Computed values

Task: estimate the ωB97M-V//ωB97X-D3(BJ) result for gaseous RuO2(OH)⁺ (cation of: hydroxodioxoruthenium).
Answer: ground-state spin multiplicity (2S + 1) 1

Q: What does ωB97M-V//PBE0-D3(BJ) give for gaseous NiCl2(NHMe2)?
A: The ground-state multiplicity is 3.